Calculated properties

rhombohedral MnK4F6 [R-3c, rhombohedral] by r2SCAN+U -> bulk elastic modulus 36 GPa
monoclinic TaRbO3 by r2SCAN -> bulk elastic modulus 76 GPa
normal spinel Ga2CoO4 by r2SCAN -> bulk elastic modulus 198 GPa
orthorhombic GdSeI [Pmmn, orthorhombic] by r2SCAN+rVV10 -> bulk elastic modulus 20 GPa